First-principles data

With DFT (PBEsol), we obtain for monoclinic ordered In₀.₄Al₀.₆As (Cm) a harmonic mean of the directional hole effective masses of 0.149 m₀, a shear modulus (VRH average) of 33.75 GPa, an E_Hill of 86.34 GPa, a ν_VRH of 0.279 and an empirically predicted hardness H_V of 5.096 GPa.
Calculations on tetragonal yttrium niobate (I4₁/amd) with DFT-LDA yield a harmonic mean of the directional hole effective masses of 1.477 m₀.
Calculations on trigonal PbVAsO₆ (P312) with r2SCAN meta-GGA yield a harmonic mean of the directional hole effective masses of 0.605 m₀.
With DFT (PBEsol), we obtain for monoclinic K₅RbBr₆ (Cm) (remark: doubtful) a harmonic mean of the directional hole effective masses of 1.420 m₀.
Calculations on orthorhombic ordered Cd₀.₂₅Mg₀.₅Zn₀.₂₅Te (Pmm2) with optB88-vdW yield a harmonic mean of the directional hole effective masses of 0.337 m₀.
Calculations on RaGaAs (P3m1) with r2SCAN meta-GGA yield a harmonic mean of the directional hole effective masses of 0.333 m₀.
Calculations on cubic CoAsTe (P2₁3) with r²SCAN+rVV10 yield a harmonic mean of the directional hole effective masses of 0.331 m₀.
With MS-B86bl, we obtain for a free-standing 2D crystal of monoclinic ZrTeS₄ (C2/m) (layer number N = 1) (remark: doubtful) a harmonic mean of the directional hole effective masses of 0.322 m₀.
With PBEsol+D3(BJ), we obtain for monoclinic LuBiO₄ (C2/c) a harmonic mean of the directional hole effective masses of 2.895 m₀.
Calculations on a free-standing 2D crystal of monoclinic tin(II) chloride (C2/m) (2 layers thick) with r2SCAN meta-GGA yield a harmonic mean of the directional hole effective masses of 1.743 m₀.
Calculations on tetragonal SnTiO₃ with TASK yield a harmonic mean of the directional hole effective masses of 0.504 m₀.
With r²SCAN+rVV10, we obtain for orthorhombic CdSnSCl₂ (Cmcm) a harmonic mean of the directional hole effective masses of 1.613 m₀.
Calculations on rhombohedral Sr₂AsCl (R3̄m) with DFT-LDA yield a harmonic mean of the directional hole effective masses of 0.516 m₀, a shear modulus (VRH average) of 22.29 GPa, an E_Hill of 55.65 GPa, an elastic tensor component C11 of 73.59 GPa and an elastic tensor component C12 of 23.03 GPa.
Calculations on orthorhombic ordered Ga₀.₂Al₀.₈P₀.₈As₀.₂ (Imm2) with DFT (PBEsol) yield a harmonic mean of the directional hole effective masses of 0.376 m₀, a shear modulus (VRH average) of 45.53 GPa, an E_Hill of 115.6 GPa, a ν_VRH of 0.269 and an empirically predicted hardness H_V of 6.876 GPa.
With r²SCAN+SOC, we obtain for a free-standing 2D crystal of monoclinic ordered W₀.₂Mo₀.₈Se₂ (Cm) (layer number N = 1) a harmonic mean of the directional hole effective masses of 0.509 m₀.
Calculations on InGa3Al4SbAs7 (P1) with DFT (PBEsol) yield a harmonic mean of the directional hole effective masses of 0.117 m₀ and a ΔE_mix vs. C2 InGa₃Al₄As₈ and C2 InGa₃Al₄Sb₈ of 15.23 meV per atom.